DFT results

Formula & System & Functional & Remark & min. nonbonded d(Cl···Ti), Cl in adsorbate, Ti in surface [Å] & Largest change in Ti-Cl bond length on adsorption [Å] \\
\hline
TiCl$_4$ on TiN(111) covered by a full layer of O at the positions the next N atoms would take & not dissociated, surface concentration 1.08E14 cm-2 & r2SCAN+rVV10 & an idealized termination & 3.86 & 0.002 \\